Q: What does r2SCAN+rVV10 give for a gain peak (mostly the umbrella of CH3 bonded to Si) in the infrared difference spectrum (after less before, reacting groups only, field normal to the surface, 20 cm-1 line width) of the step O-H* + SiMe3(NMe2) → O-SiMe3* + HNMe2 on amorphous HfO₂ with 6.7 OH/nm² (lateral cell size 1.2 nm²) (remark: not checked against measurements; one small patch, and a learned potential made the glass; the product may have lower forms)?
A: The infrared intensity gained (per cell, as that of one line of the same height) is 29 km/mol.